| crystal | symmetry | system | method | E_surf [J/m2] |
|---|---|---|---|---|
| Ta3Nb3Pt2 | R32 | (10-10) surface, t_film = 10.5 Å | DFT (PBEsol) | 2.76 |
| Nb2NiAl3 | P63/mmc | (10-10) surface, 13.3 Å film | DFT (PBEsol) | 2.31 |